Formula, Symmetry, Theory, Result, expt.
rubidium potassium gold phosphide (RbKAuP), No. 11, r²SCAN, r²SCAN bandgap excluding SOC 1.11 eV, -
Hf2Pd2GaSb, I-42d, r²SCAN+SOC, valence-band spin splitting Δ_v 46 meV; SOC-induced conduction-band spin splitting 0.00 meV, -
C₆H₄BF₃O₂ (trifluorophenylboronic acid), No. 2, r²SCAN+rVV10, bandgap pressure coefficient α_P -239 meV/GPa; theoretical volume deformation potential of the band gap a_V 2.91 eV; theoretical rate of change of the minimum vertical gap with the natural logarithm of volume 1.25 eV; bulk modulus (K) 12.2 GPa, -
lutetium iron phosphide (LuFe₅P₃), No. 62, r²SCAN, atomic volume 13.0 A^3/atom, -
OsOCl2, Immm, r²SCAN+rVV10, bulk elastic modulus 61 GPa, -
BiOF (bismuth oxyfluoride), No. 14, r²SCAN, theoretical minimum direct energy gap 3.80 eV; theoretical E_g (with SOC) 3.24 eV, "BiOF (P4/nmm): band gap 3.64 eV; BiOF (matlockite (PbFCl) type, P4/nmm): band gap 3.6 eV"
rubidium neptunium tungsten oxide (RbNpWO₆), No. 74, r²SCAN, site-resolved magnetic moment (Np) 1.77 Bohr magnetons; site-resolved magnetic moment (W) 0.03 Bohr magnetons, -
NaMnBi, P4/nmm, r²SCAN+rVV10, "3d-projected electron count per Mn site in the occupied bands 5.5; manganese 3d band centre (filled states only, valence band top at zero) -3.34 eV; 6s-projected electron count per Bi site in the occupied bands 1.8; bismuth 6s band centre (filled states only, valence band top at zero) -10.75 eV; 6p-projected electron count per Bi site in the occupied bands 4.4; bismuth 6p band centre (filled states only, valence band top at zero) -2.16 eV", -